{"compound": "W2B", "space_group": "I4/mcm", "system": "+3.6% shear strain between [001] and [100]", "method": "DFT (PBEsol)", "density of states within about 0.2 eV of the Fermi level [states/eV per atom]": 0.561, "energy relative to the unstrained cell [meV/atom]": 7.978, "shear stress [GPa]": 5.870}
{"compound": "Si3Mo2C2N3", "space_group": "R3m", "system": "at 16 GPa", "method": "DFT (PBEsol)", "density of states within about 0.2 eV of the Fermi level [states/eV per atom]": 0.216}
{"compound": "RuIrNi3Al5", "space_group": "Cm", "method": "DFT (PBEsol)", "density of states within about 0.2 eV of the Fermi level [states/eV per atom]": 0.509}
{"compound": "BaSrFe2O6", "space_group": "P4/mmm", "system": "+2.25% shear strain between [001] and [100]", "method": "DFT (r2SCAN)", "density of states within about 0.2 eV of the Fermi level [states/eV per atom]": 0.154, "largest spin moment on one atom [μB]": 3.375, "energy relative to the unstrained cell [meV/atom]": 2.189, "shear stress [GPa]": 2.654}